crystal & space group & case & theory & remark & result \\
\hline
bare Si(100), with buckled dimers (p(2×2)) versus amorphous Si3N4 with 4.3 NH2 and 4.3 NH per nm² & - & initial uptake of AsH3 with no inhibitor, precursor supplied at 10 Pa & transition-state theory on HSE06-D3(BJ)//r2SCAN+rVV10 (no better than guessing on published processes) & r2SCAN+rVV10 missed its lab check on sticking probabilities; first steps on ideal surfaces, not a film's selectivity; one patch of a glass that a learned potential made; the limits are for a further step that takes 1 s or no time; the slab has a lower form; this approach missed its lab check on selectivity & log10 relative uptake rate (bare Si vs. Si$_{3}$N$_{4}$, 400 °C, lower limit) 8.0; log10 relative uptake rate (bare Si vs. Si$_{3}$N$_{4}$, 500 °C, lower limit) 6.5; log10 relative uptake rate (bare Si vs. Si$_{3}$N$_{4}$, 600 °C, lower limit) 4.3; upper bound on log10 of the ratio of the uptake rate on bare Si to that on Si$_{3}$N$_{4}$ at 400 °C 15.1; upper bound on log10 of the ratio of the uptake rate on bare Si to that on Si$_{3}$N$_{4}$ at 500 °C 14.4; upper bound on log10 of the ratio of the uptake rate on bare Si to that on Si$_{3}$N$_{4}$ at 600 °C 14.7 \\
CdTe (cadmium telluride) & F-43m & Cl_i at the Cd-terminated core of the 30° Shockley partial, Burgers vector 1/6⟨112⟩, line along ⟨110⟩, glide plane (111), core structure: glide set, unreconstructed, one defect per 18.5 Å of line & HSE06 on r2SCAN geometries & the same calculation in r2SCAN missed its lab check in Si; includes the potential of a charged line, which depends on the cell & binding energy to the dislocation (positive = attractive) at a Fermi level 0.38 eV above the VBM 0.81 eV; binding energy to the dislocation (positive = attractive) at a Fermi level 1.46 eV above the VBM 1.47 eV \\
Ta3N5 & Cmcm & interstitial As & DD-RSH-CAM & a lower state may be missing; a further charge may be stable; this method missed its lab check & most positive stable charge 3 e \\
gas-phase reaction SiMe(NMe2)3 + H2O → Si(NMe2)3(OH) + CH4 & - & - & PBE0-D3(BJ) & - & reaction enthalpy change, ΔH$_{rxn}$ (298 K) -108.9 kJ/mol; ΔrS(298 K, 1 bar) -6 J/(mol K) \\
the gas-phase dissociative electron attachment e⁻ + Sb(SiH3)2 → Sb(SiH3) + SiH3⁻ & - & - & ωB97M-V//ωB97X-D3(BJ) & not checked against measurements & reaction threshold energy from thermochemistry at 0 K 0.95 eV \\
diamond cubic Si & Fd-3m & S on Si's site next to interstitial Cl, charge +1, Cs symmetry, atom: the defect's Cl, with 1 Si as neighbours & DFT (r2SCAN) & - & ω$_{E}$ (stiffest axis, all other atoms clamped) 450 cm^-1; middle principal Einstein frequency of the atom with the rest of the lattice held fixed 68 cm^-1; lowest vibrational wavenumber from the single-atom partial Hessian (all other atoms frozen) 67 cm^-1 \\
gas-phase ion-pair formation e⁻ + nHexNH2 → CH3CH2CH2CH2CH2CH2⁺ (rearranged) + NH2⁻ + e⁻ & - & parent molecule: hexylamine & PBE0-D3(BJ)//ωB97X-D3(BJ) & not checked against measurements & reaction threshold energy from thermochemistry at 0 K 9.79 eV \\
bare wurtzite ZnO(10-10) & - & reaction Zn* + 2 iPrOH(g) → Zn vacancy holding 2 H + Zn(OiPr)2(g) at a top Zn atom (originally bonded to 3 O), 1.34 nm² cell & HSE06-D3(BJ)//r2SCAN+rVV10 & r2SCAN+rVV10 missed its lab check on which materials etch & overall reaction energy per removed atom 0.90 eV \\
unsupported (100) thin film of fluorite-structured CeO$_{2}$ (Fm-3m) with 6 cation layers & - & clean surface & r2SCAN+rVV10 & not checked against measurements & average nearest-neighbour bond length in cation plane 1 counted inwards from the surface (mean of upper and lower faces) 2.245 Å; average nearest-neighbour bond length in cation plane 2 counted inwards from the surface (mean of upper and lower faces) 2.336 Å; average nearest-neighbour bond length in cation plane 3 counted inwards from the surface (mean of upper and lower faces) 2.345 Å \\
OH-covered Cu$_{2}$O(100) (5.6 bridging OH per nm²), a model for native Cu oxide & - & reaction HfI4 → HfI3* + I* (with one of the surface's OH pulled off it and onto the Hf in the product's settled form), A = 1.43 nm², P = 10 Pa & transition-state theory on rev-vdW-DF2//r2SCAN+rVV10 & this method missed its lab check on sticking probabilities; a lower path may exist; includes a rearrangement of the surface; the saddle covers only part of the step & log10 of the site-normalised net rate (s⁻¹) at 150 °C, parallel reactions not considered 4.0; log10 of the site-normalised net rate (s⁻¹) at 250 °C, parallel reactions not considered 3.9; log10 of the site-normalised net rate (s⁻¹) at 350 °C, parallel reactions not considered 3.8; log10 of the site-normalised net rate (s⁻¹) at 450 °C, parallel reactions not considered 1.9 \\
the gas-phase ion-pair formation e⁻ + Mo(CO)2(CNMe) → Mo(CO)2⁺ + CNMe⁻ (as loosely held pieces) + e⁻ & - & CNMe: methyl isocyanide & PBE0-D3(BJ)//ωB97X-D3(BJ) & not checked against measurements & reaction threshold energy from thermochemistry at 0 K 10.02 eV \\
gaseous SiCl2(PMe3) & - & name: dichloro(trimethylphosphine)silicon & ωB97M-V//ωB97X-D3(BJ) & - & E(cation//cation) − E(cation//neutral) -0.68 eV \\